DFT results

According to HSE06@PBE, ordered In0.625Ga0.125Al0.25N (space group #8) (-1.2% biaxial strain in the (001) plane) has a theoretical minimum vertical band gap of 1.576 eV.
At the HSE06 level, MgPbSeTe (space group #160) (on the lattice of PbCdSeTe) shows a theoretical minimum vertical band gap of 1.404 eV.
According to LDA, HgPbSe2 (space group #156) has a theoretical minimum vertical band gap of 0.586 eV.
At the PBEsol level, CsKBr2 (space group P-3m1) (-0.75% biaxial strain in the (0001) plane) shows a theoretical minimum vertical band gap of 4.233 eV.